DFT results

When Sb/Ag(100), single adatom at a close-packed step is calculated with RPBE, the energy at the step's foot relative to the terrace is -0.074 eV.

When a single zirconium adatom at the B-type step edge, with its triangular microfacet, on titanium (0001) is calculated with GGA-PBEsol, the energy at the step's foot relative to the terrace is -0.976 eV.

We ran RPBE on a single Ti adatom at a B step (with a triangular microfacet) of Ir(111) and found that its energy at the step's foot relative to the terrace is -0.543 eV.

We ran RPBE on a single platinum adatom at the B-type step edge, with its triangular microfacet, on aluminum (111) (remark: the adatom is metastable, as it's lower once it enters or rearranges the surface) and found that its energy at the step's foot relative to the terrace is -0.950 eV.

When a single bismuth adatom at the B-type step edge, with its triangular microfacet, on rhodium (111) is calculated with r2SCAN+rVV10 (remark: the slab's magnetism may be an artefact), the energy at the step's foot relative to the terrace is -0.684 eV.

We ran r2SCAN+rVV10 on a single Bi adatom at a B step (with a triangular microfacet) of Zn(0001) (remark: the adatom is metastable, as it's lower once it enters or rearranges the surface) and found that its energy at the step's foot relative to the terrace is -0.810 eV.

We ran r2SCAN+rVV10 on Al/V(110), single adatom at a close-packed step (remark: the program warned about an electronic state) and found that its energy at the step's foot relative to the terrace is -0.560 eV.

When the isolated Pt adatom on Pd(111) at an A step (square microfacet) is calculated with GGA-PBEsol (remark: the adatom is metastable, as it's lower once it enters or rearranges the surface), the energy at the step's foot relative to the terrace is -1.133 eV.

When a single iron adatom at the B-type step edge, with its triangular microfacet, on hafnium (0001) is calculated with GGA-PBEsol (remark: the adatom is metastable, as it's lower once it enters or rearranges the surface; functionals disagree on its spin), the energy at the step's foot relative to the terrace is -0.939 eV.

We ran GGA-PBEsol on a single iron adatom at the B-type step edge, with its triangular microfacet, on gold (111) and found that its energy at the step's foot relative to the terrace is -0.885 eV.

We ran RPBE on a single Cr adatom at a close-packed step of Ni(100) and found that its energy at the step's foot relative to the terrace is -0.444 eV.

When a single Ru adatom at a B step (with a triangular microfacet) of Re(0001) is calculated with RPBE, the energy at the step's foot relative to the terrace is -0.549 eV.

We ran GGA-PBEsol on a single aluminum adatom at the B-type step edge, with its triangular microfacet, on platinum (111) and found that its energy at the step's foot relative to the terrace is -0.860 eV.

When a single Pd adatom at a close-packed step of Nb(110) is calculated with r2SCAN+rVV10 (remark: the program warned about an electronic state; the slab's magnetism may be an artefact), the energy at the step's foot relative to the terrace is -0.476 eV.

When the isolated Co adatom on Ru(0001) at an A step (square microfacet) is calculated with r2SCAN+rVV10 (remark: the slab's magnetism may be an artefact), the energy at the step's foot relative to the terrace is -1.003 eV.

When Nb/Ta(110), single adatom at a close-packed step is calculated with RPBE, the energy at the step's foot relative to the terrace is -1.177 eV.